At the r2SCAN level, C49-TiSi2(010)/Si0.5Ge0.5(001) contact with Er replacing Ti at the interface (2D concentration of 1.62×10¹⁴ atoms per cm²) (remark: an idealized interface; this method failed its lab check) shows a segregation energy referenced to the C49-TiSi2 interior (negative favours the interface) of -1.23 eV and a change in electron barrier height upon doping of -0.07 eV.